Task: estimate the HSE06 result for In5AlAsP5 (space group R3).
Answer: volume 25 Å³/atom

Task: estimate the r2SCAN result for V3PN (space group Cmcm).
Answer: volume 11 Å³/atom